{"compound": "Nb in place of one Ni atom in the top plane of the ferromagnetic Ni(100) surface", "method": "rev-vdW-DF2", "height of Nb above the clean surface's top atoms [Å]": 0.18, "displacement of Nb from the lattice site [Å]": 0.18, "distance from Nb to the nearest Ni [Å]": 2.48, "Bader charge of Nb [e]": 1.06, "change in the slab's magnetic moment [μB]": -4.5, "largest displacement of a host atom [Å]": 0.03}